Calculated properties

the tetragonal Ni2 Se2 Tl1 (1 0 1) surface (#139) (slab thickness = 3.7 Å) was studied in rVV10, where its work function φ equals 4.6 eV.
Within r2SCAN, Ir<sub>Co</sub> in cubic Co1 Fe1 Ga1 Hf1 (#216) (1/8 substitution) is found to have a lattice constant a of 5.984 angstrom, an average distance from the dopant site to its 8 nearest neighbors of 2.637 angstrom and a per-atom volume change ΔV/V<sub>0</sub> of 1.320 %.
A (001) film of HfZrCuSi4 (about 7 Å thick (on the ordered crystal's own axes), with Zn for the outermost Cu) was studied in PBEsol, where its electronic density of states near the Fermi level (within about 0.2 eV) equals 0.420 states/eV per atom.
W5RuIr4 (P4/mmm) was studied in PET-OMat-S (machine-learned potential), where its minimum optical phonon frequency ω<sub>min</sub> at the Γ point (imaginary modes negative) equals 51.36 cm^-1.
Within r2SCAN+SOC, the monoclinic Sb6 Y5 Zr1 (0 1 0) surface (#12) (slab thickness = 19.3 Å) is found to have a work function φ of 3.5 eV.
Within PBEsol, the hexagonal Bi1 La1 Pt1 (11-20) surface (#186) (slab thickness = 9.4 Å) is found to have a calculated min. direct gap of 0.407 eV.
Within r2SCAN+rVV10, Be<sub>Al</sub> in cubic Al1 Mn1 (#221) (1/16 substitution) is found to have a substitutional energy of 0.6 eV.
Al<sub>Ag</sub><sup>0</sup> in tetragonal Ag1 Al1 Ba1 Ge2 (#119) (supercell size: 25 atoms) was studied in HISS, where its electronic density of states near the Fermi level (within about 0.4 eV) equals 0.283 states/eV per atom.
SrPd2As2P2 (Immm) was studied in optB88-vdW, where its electronic density of states near the Fermi level (within about 0.4 eV) equals 0.308 states/eV per atom.
monoclinic Ba1 O7 Rh4 S1 (#8) (closely spaced impurity pair) was studied in PBEsol (remark: doubtful), where its net spin magnetisation per cell equals 0.241 μB and its largest atomic spin magnetic moment equals 0.093 μB.
The (0001) surface of Sr4Pt2Au (R-3m) (8.5 Å film) was studied in r2SCAN+rVV10 (remark: doubtful: it includes the strain energy of another functional's geometry), where its surface formation energy equals 0.5 J m⁻².
Within r2SCAN+rVV10, a (11-20) slab of Pd1 Te1 (~10 Å thick, outermost Pd replaced by Pt) is found to have a work function φ of 4.8 eV.
Va<sub>Pt</sub><sup>0</sup> (site 1 of 2) in hexagonal Np1 Pt3 (#194) (32-atom simulation cell, Np-rich chemical potentials) was studied in MACE-MPA-0 (machine-learned potential), where its defect formation enthalpy ΔH<sub>f</sub> equals 0.5 eV.
Ti substituting for Mo in Mo (Im-3m) (1 in 32) was studied in BEEF-vdW, where its electronic density of states near the Fermi level (within about 0.4 eV) equals 0.651 states/eV per atom.
A two-dimensional structure of rhombohedral Cl2 H1 La1 (#160) (thickness 1 layer) was studied in rVV10, where its calculated min. direct gap equals 4.254 eV.
Within HSE06, tetragonal Ir2 Ta1 Zr1 (#123) is found to have an electronic density of states near the Fermi level (within about 0.2 eV) of 0.573 states/eV per atom and a mean carrier speed at the Fermi energy of 4.646 10⁵ m/s.
tetragonal Ag1 Au4 Pd4 (#139) was studied in mBEEF, where its electronic density of states near the Fermi level (within about 0.2 eV) equals 0.608 states/eV per atom.
Within rev-vdW-DF2, the orthorhombic Ga1 Hf2 Zn2 (1 1 0) surface (#65) (slab thickness = 8.0 Å) is found to have a work function φ of 4.0 eV.
Within HISS, tetragonal Ag1 Ir1 Sc2 (#123) is found to have an electronic density of states near the Fermi level (within about 0.4 eV) of 0.416 states/eV per atom.
Within PET-OMat-S (machine-learned potential), Sr2Cu2BiSb (C2/m) is found to have a mean atomic volume of 27 Å³/atom.
Within HSE06, Rh<sub>Ge</sub><sup>0</sup> in rhombohedral Al4 Ge2 Rh1 Y1 (#166) (supercell size: 32 atoms) is found to have an electronic density of states near the Fermi level (within about 0.4 eV) of 0.247 states/eV per atom.
Al<sub>Fe</sub> (site 2 of 2) in hexagonal Fe6 Ga1 Mn1 (#187) (1/18 substitution) was studied in r2SCAN (remark: doubtful: it includes the strain energy of another functional's geometry), where its substitutional energy equals -1.0 eV.
Within MACE-MPA-0 (machine-learned potential), the (110) surface of CaLa5 (P4/mmm) (5.1 Å film) is found to have a surface formation energy of 0.6 J m⁻².
A two-dimensional structure of monoclinic Br4 Cd1 Ge1 (#12) (thickness 1 layer) was studied in HSE12s, where its calculated min. direct gap equals 3.940 eV.
Within HSE12, a two-dimensional structure of monoclinic Se8 Sn2 Ta1 Zr1 (#10) (N = 2 layers) (remark: doubtful: the cells may differ in a second way, such as a distortion that only some of them made, so their differences needn't come from the stated change) is found to have an electronic density of states near the Fermi level (within about 0.2 eV) of 0.105 states/eV per atom.
Within PBEsol, the tetragonal As4 Cd2 Si1 Sn1 (1 0 0) surface (#82) (slab thickness = 12.0 Å) is found to have an E<sub>vac</sub> − E<sub>CBM</sub> of 4.1 eV.
Within r2SCAN+SOC, Va<sub>Ir</sub><sup>0</sup> (site 1 of 3) in tetragonal Ge3 Ir4 Si1 Y2 (#115) (30-atom cell, chemical potentials of the pure elements) (remark: doubtful: it includes the strain energy of another functional's geometry) is found to have a defect formation enthalpy ΔH<sub>f</sub> of 1.5 eV.
Within SOGGA11, monoclinic Co1 Pt6 Rh2 Sc3 (#12) is found to have a net magnetization of 0.2 μ_B/atom.
the tetragonal Co1 Pt1 (1 0 1) surface (#141) (slab thickness = 10.0 Å) was studied in LDA, where its calculated bandgap energy equals 0.0 eV. In experiments on bulk Co1 Pt1 (P4/mmm), the band gap is 0 eV (metallic, no gap).
Va<sub>Cu</sub><sup>0</sup> in hexagonal Cu2 In1 Mg1 (#194) (32-atom cell, chemical potentials of the pure elements) was studied in PET-OMat-S (machine-learned potential), where its defect formation enthalpy ΔH<sub>f</sub> equals 0.5 eV.
Within PET-OMat-S (machine-learned potential), a neutral Y-on-In antisite in YPd9In2 (P4/mmm) (24-atom cell, from the pure elements) is found to have a defect formation enthalpy ΔH<sub>f</sub> of -1.6 eV.
Au substituting for Ni in ZrNi4In (F-43m) (1 in 16) was studied in HSE06, where its electronic density of states near the Fermi level (within about 0.4 eV) equals 0.593 states/eV per atom.